DFT results

Formula, Space group, System, Functional, Remark, Result
orthorhombic CsKS, "Pnma, no. 62", on the lattice of RbKS, HSE06 hybrid DFT, doubtful, hole mass (harmonic mean over directions) 1.528 m_e
monoclinic C4H12CuN2O4, "P21/c, no. 14", -, PBEsol+U+SOC, doubtful, hole mass (harmonic mean over directions) 4.665 m_e
monoclinic SrCa4MgS6, "C2/m, no. 12", -, PBEsol+D3, -, hole mass (harmonic mean over directions) 0.483 m_e
monoclinic In3GaAl2As6, "Cm, no. 8", -1.2% biaxial strain in the (001) plane, r2SCAN meta-GGA, -, "hole mass (harmonic mean over directions) 0.150 m_e; median energy of the optical transitions 4.229 eV; energy relative to the unstrained cell 2.748 meV/atom; mean in-plane stress, positive in tension -1.439 GPa"